crystal & symmetry & system & theory & remark & result \\
\hline
CsK2Br3 & I4/mmm & - & r2SCAN meta-GGA & doubtful & direction-averaged hole mass m$_h$ (harmonic mean) 1.503 m0 \\
PtS2O8 & C2/m & - & r2SCAN+D3(BJ) & doubtful: it relaxed to a cell whose proportions differ from the given one's by over 8% & direction-averaged hole mass m$_h$ (harmonic mean) 4.680 m0 \\
NaInP$_2$Se$_3$S$_3$ & P1 & - & rVV10 & doubtful & direction-averaged hole mass m$_h$ (harmonic mean) 1.194 m0 \\
Li6AsP & P-3m1 & 2 + 2 superlattice & r2SCAN meta-GGA & - & direction-averaged hole mass m$_h$ (harmonic mean) 0.579 m0 \\
KNaMgSiS4 & I222 & - & r2SCAN meta-GGA & - & direction-averaged hole mass m$_h$ (harmonic mean) 1.240 m0; highest zone-center phonon frequency of the computed cell 517.4 1/cm \\
CsKH$_2$ & R3m & - & r2SCAN meta-GGA & - & direction-averaged hole mass m$_h$ (harmonic mean) 0.940 m0 \\
In$_2$HfO$_5$ & Cmcm & - & r2SCAN meta-GGA & - & direction-averaged hole mass m$_h$ (harmonic mean) 1.502 m0 \\
LiLuPtSn & F-43m & - & r2SCAN+rVV10 & - & direction-averaged hole mass m$_h$ (harmonic mean) 0.225 m0 \\
MgCdSi$_2$SbAs$_3$ & P1 & - & r2SCAN meta-GGA & - & direction-averaged hole mass m$_h$ (harmonic mean) 0.214 m0; highest zone-center phonon frequency of the computed cell 377.7 1/cm; energy relative to the composition-weighted average of MgCdSi$_2$As$_4$ and MgCdSi$_2$Sb$_4$ in their I$\bar{4}$ forms 15.57 meV per atom \\
InGa$_2$P$_2$As & I$\bar{4}$m2 & - & DFT (PBEsol) & - & direction-averaged hole mass m$_h$ (harmonic mean) 0.128 m0; polycrystalline shear modulus in the Voigt-Reuss-Hill approximation 41.53 GPa; isotropic Young's modulus in the Voigt–Reuss–Hill (VRH) scheme 104.7 GPa; elastic stiffness c11 135.3 GPa; elastic stiffness c12 27.81 GPa \\
YLuF2Cl4 & C2 & - & DFT-LDA & doubtful & direction-averaged hole mass m$_h$ (harmonic mean) 1.419 m0 \\
Cs2PoBrCl5 & I4mm & - & DFT (PBEsol) & - & direction-averaged hole mass m$_h$ (harmonic mean) 2.186 m0; polycrystalline shear modulus in the Voigt-Reuss-Hill approximation 5.88 GPa; isotropic Young's modulus in the Voigt–Reuss–Hill (VRH) scheme 14.86 GPa; highest zone-center phonon frequency of the computed cell 272.5 1/cm; energy relative to the composition-weighted average of Cs$_2$PoBr$_6$ and Cs$_2$PoCl$_6$ in their Fm$\bar{3}$m forms 2.225 meV per atom; ν$_H$ 0.264 \\
MgLi$_2$SnSe$_3$Te & Cm & - & WC & doubtful & direction-averaged hole mass m$_h$ (harmonic mean) 0.943 m0 \\
HgZn$_3$Te$_4$ & Pmm2 & - & r2SCAN meta-GGA & - & direction-averaged hole mass m$_h$ (harmonic mean) 0.198 m0 \\
Sr$_2$Sn & Fm$\bar{3}$m & - & WC & - & direction-averaged hole mass m$_h$ (harmonic mean) 0.450 m0; polycrystalline shear modulus in the Voigt-Reuss-Hill approximation 16.33 GPa; isotropic Young's modulus in the Voigt–Reuss–Hill (VRH) scheme 40.72 GPa; elastic stiffness c11 55.18 GPa; elastic stiffness c12 12.63 GPa \\
Mg3ZnGe2O8 & R-3m & - & HSE06 hybrid DFT & doubtful & direction-averaged hole mass m$_h$ (harmonic mean) 1.391 m0 \\